Computed values

cubic Laves phase LaAl2, at p = 4.5 GPa
functional: revPBE
DOS near E_F (about ±0.2 eV): 0.584 states/eV per atom

ordered Zr0.5Hf0.5Si (space group No. 59)
functional: PBE
DOS near E_F (about ±0.2 eV): 0.416 states/eV per atom

cubic Rb3Bi, uniaxial [110] strain of -0.8%
functional: RPBE
cell volume per atom: 50.9 Å3/atom

ZrTiSi2 (space group Pmmm)
functional: r2SCAN
cell parameter a: 3.789 angstrom
b-axis length: 3.881 angstrom
lattice constant c: 4.411 angstrom
ρ: 4.999 g/cm3
average distance from each atom to its closest neighbor: 2.712 angstrom

HfGe3O8 (space group Cmmm)
functional: PET-OMAD-S+D3(BJ) (machine-learned potential)
cell volume per atom: 10.0 Å3/atom

L12 NiAu3 (space group No. 221), uniaxial [110] strain of +1.5%
functional: MACE-MPA-0 (machine-learned potential)
cell volume per atom: 16.4 Å3/atom

Ge2BiSb3Se8 (space group C222)
functional: PBE
cell volume per atom: 27.0 Å3/atom

Pt5Co4Pd (space group No. 83)
functional: MACE-MPA-0 (machine-learned potential)
cell volume per atom: 14.2 Å3/atom

C14 TiMn2
functional: rVV10
DOS near E_F (about ±0.4 eV): 1.302 states/eV per atom

KCu4Se3 (space group No. 123), uniaxial [100] strain of +1.2%
functional: r2SCAN
lattice constant c: 9.780 angstrom
ρ: 5.641 g/cm3
average distance from each atom to its closest neighbor: 2.560 angstrom
minimum distance from Cu to its nearest neighbors: 2.416 angstrom
distance from copper to the furthest atom in its first coordination sphere: 2.825 angstrom
average lateral strain: -0.345 %
experimental value: unstrained KCu4Se3 (P4/mmm): a = 4.019, c = 9.72 Å

KO3Cl (space group No. 160)
functional: PBE
harmonic mean of the directional hole effective masses: 3.687 mₑ

FePt3 (space group No. 123), at p = 3 GPa
functional: PBEsol
cell parameter a: 3.851 angstrom
lattice constant c: 3.808 angstrom
ρ: 18.85 g/cm3
average distance from each atom to its closest neighbor: 2.708 angstrom
minimum distance from Fe to its nearest neighbors: 2.708 angstrom
distance from iron to the furthest atom in its first coordination sphere: 2.723 angstrom
experimental value: FePt3 (isoferroplatinum, Pm-3m) at ambient pressure: density 18.42 g/cm³ (calculated from X-ray cell)